Simulation summary

WZ InP(10-10) surface (7.2 Å thick film) was studied in DFT (PBEsol), where its mean nearest-neighbour (NN) spacing equals 2.493 Å, its film thickness (nucleus to nucleus) equals 5.369 Å and its min. internuclear distance equals 2.455 Å. Within DFT (PBE), a (11-20) film of SrGe2 (about 8 Å thick, with Ca for the outermost Sr) is found to have a density of states within about 0.2 eV of the Fermi energy of 0.390 states/eV per atom.